Simulation summary

crystal	space group	system	theory	remark	result
HfNbMn2	P4/mmm	-	SevenNet-0 (machine-learned potential)	-	C11 298.5 GPa; C12 150.0 GPa; C13 136.6 GPa; C33 291.1 GPa; C44 0.67 GPa
Al4W5	I4/mmm	-	GGA-PBEsol	doubtful: the cell is unstable against strain in DFT	C11 172.2 GPa; C12 263.9 GPa; C13 168.4 GPa; C33 287.7 GPa; C44 134.5 GPa
copper(I) selenide	Pn-3m	-	GGA-PBEsol	-	C11 60.60 GPa; C12 59.74 GPa; C44 -1.32 GPa
BiNb2SbTi2	I4mm	at the lattice parameters of Zr2Ti2BiSb	SevenNet-0 (machine-learned potential)	-	C11 96.80 GPa; C12 109.9 GPa; C13 91.83 GPa; C33 146.7 GPa; C44 11.07 GPa
Co6Ge4Ni	P3m1	-	SevenNet-0 (machine-learned potential)	-	C11 216.9 GPa; C12 180.0 GPa; C13 84.87 GPa; C33 33.50 GPa; C44 17.31 GPa
Hf4In5Zn	P4/mmm	-	GGA-PBEsol	doubtful: the cell is unstable against strain in DFT	C11 163.3 GPa; C12 48.44 GPa; C13 82.75 GPa; C33 115.4 GPa; C44 -20.81 GPa
PtPdSn4	P4/mmm	-	PET-OMat-S (machine-learned potential)	-	C11 88.78 GPa; C12 95.27 GPa; C13 82.76 GPa; C33 93.36 GPa; C44 -5.90 GPa
Mg4PbS3Se2	I4mm	-	PET-OMAD-S (machine-learned potential)	-	C11 114.8 GPa; C12 24.71 GPa; C13 28.55 GPa; C33 63.74 GPa; C44 -7.13 GPa
BaInAlF6	P312	-	PET-MAD-S 1.6 (machine-learned potential)	doubtful: the cell is unstable against strain in DFT	C11 32.89 GPa; C12 102.4 GPa; C13 15.29 GPa; C33 39.66 GPa; C44 12.48 GPa
AgHf2N3	P-3m1	-	r²SCAN	doubtful: the cell is unstable against strain in DFT	C11 383.5 GPa; C12 152.4 GPa; C13 90.22 GPa; C33 212.5 GPa; C44 -40.42 GPa
Rb2TiWN4	I-4	on the lattice of K2TiWN4	GGA-PBEsol	-	C11 144.2 GPa; C12 54.22 GPa; C13 61.58 GPa; C33 91.66 GPa; C44 -50.16 GPa
Te4V3	R-3	-	PET-OMat-S (machine-learned potential)	doubtful: the cell is unstable against strain in DFT	C11 32.86 GPa; C12 37.83 GPa; C13 23.94 GPa; C33 54.99 GPa; C44 -7.66 GPa
In2O5Pb3Se	P4/mmm	at the lattice parameters of Ba3In2O5Se	SevenNet-0 (machine-learned potential)	-	C11 88.20 GPa; C12 69.59 GPa; C13 31.99 GPa; C33 43.85 GPa; C44 -61.64 GPa
Ag6Pd	R-3m	-	EAM (force field)	-	C11 158.8 GPa; C12 83.39 GPa; C13 61.78 GPa; C33 178.7 GPa; C44 16.35 GPa
AgGeRh2	Fm-3m	-	SevenNet-0 (machine-learned potential)	-	C11 196.5 GPa; C12 173.5 GPa; C44 -11.42 GPa
copper(I) phosphide	Pm-3m	-	GGA-PBEsol	doubtful: the cell is unstable against strain in DFT	C11 195.6 GPa; C12 10.92 GPa; C44 -5.47 GPa
LaNaO6Zr2	R3	at the lattice parameters of NaLaTi2O6	SevenNet-0+D3(BJ) (machine-learned potential)	-	C11 289.5 GPa; C12 219.3 GPa; C13 162.2 GPa; C33 214.3 GPa; C44 -14.91 GPa
NiPdSn2	P4mm	-	SevenNet-l3i5 (machine-learned potential)	-	C11 114.3 GPa; C12 114.2 GPa; C13 92.03 GPa; C33 208.4 GPa; C44 -106.5 GPa
W2GaC	R-3m	-	HSE12s	doubtful: the cell is unstable against strain in DFT	C11 210.9 GPa; C12 172.6 GPa; C13 211.8 GPa; C33 410.7 GPa; C44 -137.0 GPa
Al3B2N3P2	R3m	-	SevenNet-0 (machine-learned potential)	-	C11 112.4 GPa; C12 221.9 GPa; C13 98.03 GPa; C33 346.2 GPa; C44 44.25 GPa
In3Pt	I4/mmm	-	GGA-PBEsol	doubtful: the cell is unstable against strain in DFT	C11 80.58 GPa; C12 96.55 GPa; C13 72.89 GPa; C33 116.5 GPa; C44 -15.81 GPa
RuW	Pm-3m	-	HISS	doubtful: the cell is unstable against strain in DFT	C11 224.0 GPa; C12 357.9 GPa; C44 126.2 GPa
RbTaF6	R-3m	-	PET-MAD-S 1.6 (machine-learned potential)	-	C11 26.75 GPa; C12 12.91 GPa; C13 8.76 GPa; C33 25.76 GPa; C44 1.75 GPa
Rb2TlAlCl6	P4/mmm	-	PET-OMat-S (machine-learned potential)	-	C11 34.73 GPa; C12 8.10 GPa; C13 4.48 GPa; C33 32.91 GPa; C44 -2.25 GPa